Computed values

With rev-vdW-DF2, we obtain for ordered PdSe1.5S0.5 [Pc, monoclinic] a ΔH_f of -0.3 eV/atom. Calculations on a neutral H interstitial in TiNbAl6 [C2/m] (24-atom cell, from the pure elements) with DFT-PBEsol yield a defect formation enthalpy ΔH_f of 0.2 eV.